crystal	system	functional	remark	log10 of the rate of crossing the barrier in s⁻¹ (from the gas at 1 Torr, per free site, 100 °C)	log10 of the rate of crossing the barrier in s⁻¹ (from the gas at 1 Torr, per free site, 200 °C)	log10 of the rate of crossing the barrier in s⁻¹ (from the gas at 1 Torr, per free site, 300 °C)	log10 of the rate of crossing the barrier in s⁻¹ (from the gas at 1 Torr, per free site, 400 °C)	log10 of the rate constant of crossing the barrier in s⁻¹ (from the adsorbed state, 100 °C)	log10 of the rate constant of crossing the barrier in s⁻¹ (from the adsorbed state, 200 °C)
α-cristobalite SiO2(101) surface with 4.9 single silanol groups/nm²	reaction O-SiH3* + MeNH2 → O-SiH2(NHMe)* + H2 (co-reactant's ligand exchange; following O-H* + SiH3(NiPr2) → O-SiH3* + HNiPr2; the grafted Si is bonded to one O of the surface), 1.63 nm² surface cell	transition-state theory on rev-vdW-DF2//r²SCAN+rVV10	r2SCAN+rVV10 missed its lab check on barriers; a higher saddle may lie on the way	-5.5	-4.5	-3.8	-3.4	-5.5	-2.2